First-principles data

formula; space group; theory; volume [Å³ per atom]
Cd3STe2; Imm2; DFT-r2SCAN; 32
rubidium magnesium mercury arsenide (RbMg2Hg2As3); Pmmm; SG4; 26
Fe-Ru-Al compound Fe3RuAl12; Amm2; DFT-r2SCAN; 16
SbTeCl; P3m1; r²SCAN+D3(BJ); 31